When Pt3Sn on N-terminated diamond(001) is calculated with r2SCAN, the energy per unit interface area is 4.27 J m⁻².
We ran r2SCAN on a VPt contact to Si(100) and found that its energy per unit interface area is 0.34 J m⁻².
We ran r2SCAN on a Cr3Ge contact to H-terminated diamond(110) and found that its energy per unit interface area is 0.74 J m⁻².
When YC2 on diamond(110) is calculated with r2SCAN, the energy per unit interface area is 3.72 J m⁻².
We ran r2SCAN on a WNi4 contact to CdS(000-1) and found that its energy per unit interface area is 0.82 J m⁻².
When a LaOs2 contact to AlGaAs2(110) is calculated with r2SCAN, the energy per unit interface area is -1.03 J m⁻².
When a Rh2Si contact to 3C-SiC(110) is calculated with r2SCAN, the energy per unit interface area is 1.64 J m⁻².
We ran r2SCAN on Co2P on β-Ga2O3(100) and found that its energy per unit interface area is 1.60 J m⁻².
When a Gd3Si5 contact to InGaAs2(001) is calculated with r2SCAN, the energy per unit interface area is 0.20 J m⁻².
When a MoNi4 contact to AlSb(001) is calculated with r2SCAN, the energy per unit interface area is 0.38 J m⁻².
When an Ir contact to GaAs(100) is calculated with r2SCAN, the energy per unit interface area is 1.18 J m⁻².
When a TaV2 contact to InGaAs2(001) is calculated with r2SCAN, the energy per unit interface area is 0.13 J m⁻².